Calculated properties

## Cu2Se3S (space group Pm)
r2SCAN results
C46: 0.9 GPa